Computed values

Crystal  Space group  System  Method  Remark  Result
ordered In0.2Ga0.8P  #160  -  PBE0  -  computed bandgap energy 2.7 eV
orthorhombic SnSe  #62  ε_biax = -2.4% in the (100) plane  rev-vdW-DF2  without LO-TO splitting  highest optical phonon frequency at Γ 173 cm-1
KLaSn2O6  #25  -  r2SCAN  -  average volume per atom 13 Å³ per atom
RuIrCo2  #12  +0.8% uniaxial deformation along [010]  PBE  -  DOS within ~0.2 eV of E_F 1.461 states/eV per atom; avg. Fermi velocity v_F 3.286 10⁵ m/s; spin polarization P close to the Fermi level -9.00 %; maximum atom-resolved spin moment 1.234 μ_B; energy difference ΔE with respect to the unstrained lattice 0.959 meV per atom; σ (uniaxial, tension positive) 3.052 GPa
BeZnSeTe  #156  ε_biax = +1.5% in the (0001) plane  PBEsol  -  average volume per atom 23 Å³ per atom
Cs3RbFe2O5  C2/c  -  PBE+U  -  E_f -1.7 eV/atom
K2LuAuI6  Fm-3m  -  PBEsol  -  crystal density 5.006 g/cm3; avg. NN distance r_NN 3.170 angstrom; cell parameter a 11.71 angstrom; mean bond length between the Au site and its 6 nearest neighbours 2.927 angstrom
HfSnO4  #18  -  TPSS  doubtful: it includes the strain energy of another functional's geometry  E_f -2.6 eV/atom